Simulation summary

crystal & system & functional & remark & result \\
\hline
bare Ru(0001) & reaction PhCOOH → C7H5O2* + H* (by C-H scission; PhCOOH = benzoic acid), 1.01 nm² cell & optB88-vdW//r2SCAN+rVV10 & r2SCAN+rVV10 missed its lab check on barriers & E_a from the adsorbed state 0.91 eV; TS energy relative to separated reactants -1.66 eV \\
H-covered (0001̄) face of 4H-SiC & reaction CH3(g) + H* → CH4(g) (abstraction by a radical) at a surface C atom, 0.98 nm² simulation cell & r2SCAN+rVV10 & this method missed its lab check on barriers & activation barrier from the adsorbed state 0.30 eV; transition state energy with respect to the isolated reactants 0.20 eV; barrier for the back reaction of the adsorbed products 0.60 eV; maximum uphill energy along the full pathway through desorption, from any state to any later one 0.30 eV \\